crystal & symmetry & system & theory & remark & result & experimental value \\
\hline
NbWTe4 & - & freestanding sheet, biaxially strained in-plane by +3% & DFT (PBE) & - & electron work function 5.0 eV & - \\
rhombohedral WSTe & R3m & freestanding sheet, 1-layer-thick film & r2SCAN+D3(BJ) & - & theoretical bandgap energy 1.4 eV & - \\
1T-HfS2 & P-3m1 & - & PBE+D3(BJ) & - & bulk modulus B 39 GPa & bulk modulus = 31.9 GPa \\
cubic Ru2FePb & Fm-3m & (110) facet, 11.0 Å thick & DFT (PBE) & - & magnetic moment 1.0 μB per atom & - \\
rhombohedral BeSiP2 & R3m & - & r2SCAN meta-GGA & doubtful: it includes the strain energy of another functional's geometry & ΔEf -0.4 eV/atom & - \\
WMoSe2Te2 & Pm & sheet, 1 layer & DFT-LDA & - & ionization potential (IP) 5.1 eV & - \\
bcc gold & - & (110) facet, 9.3 Å thick & PW91 & - & density of states within about 0.2 eV of the Fermi energy 0.315 states/eV per atom & - \\
trigonal GaAl5N3As3 & P3m1 & neutral N interstitial, 48-atom supercell & r2SCAN+rVV10 & - & density of states within about 0.4 eV of the Fermi energy 0.134 states/eV per atom & - \\
GaSe & - & neutral Ga vacancy in a sheet, under +2% of biaxial strain in its plane, 36-atom cell & HSE06 hybrid DFT & - & E_vac − E_CBM 5.9 eV & - \\
orthorhombic CdCl2 (cadmium(II) chloride) & Pnnm & (001) facet, 3.9 Å thick & rSCAN & - & E_vac − E_CBM 4.3 eV & - \\
alpha-molybdenum(IV) telluride & - & freestanding sheet, 1-layer-thick film & vdW-DF-cx & - & CBM effective mass 0.59 m0 & - \\
monoclinic Bi3SbS2TeSe3 & Cm & - & PET-MAD-S 1.6+D3(BJ) (machine-learned potential) & - & average volume per atom 28 Å³ per atom & - \\